{"compound": "a-InGaZnO₄", "system": "O atom (bonded to 1 In and 2 Ga; 2.32 Å from the defect) at interstitial H (charge +1; as a hydroxyl; nearest metals Zn at 2.5 Å, Ga at 2.5 Å, In at 2.6 Å, In at 3.4 Å and In at 3.4 Å)", "method": "HSE06 on r2SCAN geometries", "remark": "such values missed their lab check; a learned potential made the glass", "NQCC C_Q for ¹⁷O [MHz]": 6.71}